First-principles data

Compound, Symmetry, System, Functional, Remark, Surface energy [J/m²]
ZnRu5Nb4, P4/mmm, "(101) facet, 12.3 Å thick layer", MACE-MPA-0 (machine-learned potential), -, 2.24
Ni2UP2, I4/mmm, "(100) facet, 7.4 Å thick layer", r²SCAN, doubtful: the cell isn't fully relaxed, 1.77
Zr3SiO, Cmcm, "(100) facet, 7.0 Å thick layer", CHGNet 0.3.0 (machine-learned potential), -, 1.07
AlPt3Fe2, Cmmm, "(010) facet, 11.7 Å thick layer", HSE06, doubtful: it includes the strain energy of another functional's geometry, 1.96
Ir2Mo, Cmcm, "(010) facet, 14.3 Å thick layer", LDA, doubtful: it includes the strain energy of another functional's geometry, 4.04
GaPdRu2Sc4, R-3m, "(11-20) facet, 4.5 Å thick layer", PET-OMAD-S (machine-learned potential), -, 1.41
Pd3Co, P4/mmm, "(110) facet, 7.6 Å thick layer", SevenNet-l3i5 (machine-learned potential), -, 1.39
Au2PtMg3, P4/mmm, "(101) facet, 12.1 Å thick layer", PET-OMAD-S (machine-learned potential), -, 1.24
Mg5LaAg4, P4/mmm, "(101) surface, 9.7 Å film", r²SCAN, -, 0.99
Pt7Rh3, C2/m, "(100) facet, 13.7 Å thick layer", PET-MAD-S 1.6 (machine-learned potential), -, 2.23
HfSc4N4, R-3m, "(10-11) facet, 5.5 Å thick layer", HSE06, doubtful: it includes the strain energy of another functional's geometry, 2.36
In4N3As, P3m1, "(11-20) facet, 5.5 Å thick layer", PET-OMat-S (machine-learned potential), -, 0.72
Co7Ge3, C2/m, "(110) facet, 14.3 Å thick layer", MACE-MPA-0 (machine-learned potential), -, 1.99
RuGeSi, P4/nmm, "(001) facet, 5.4 Å thick layer", PBEsol, -, 1.25
In2Hg2Sr, I4/mmm, "(100) facet, 4.6 Å thick layer", PET-OMat-S (machine-learned potential), -, 0.46
BiSnGa, I4mm, "(110) facet, 12.2 Å thick layer", PET-OMat-S (machine-learned potential), -, 0.26